DFT results

With DFT-r2SCAN, we obtain for iodine on the tellurium site (site 1 of 2) in rhombohedral Y₈BTe₄Se₃ in R3̄m, #166 (1 of 8 replaced) a density of states within about 0.4 eV of the Fermi level of 0.362 states/eV per atom.